Within r²SCAN+rVV10, α-NH₄B₅O₆(OH)₄·2H₂O is found to have an O 2p electron count per atom (filled states) of 4.9 and a band center ε_2p − E_VBM of occupied O states of -2.78 eV.
Within DFT-r2SCAN, SrC₂ (strontium carbide) (space group C2/m, no. 12) is found to have a C 2p electron count per atom (filled states) of 3.3 and a band center ε_2p − E_VBM of occupied C states of -1.41 eV.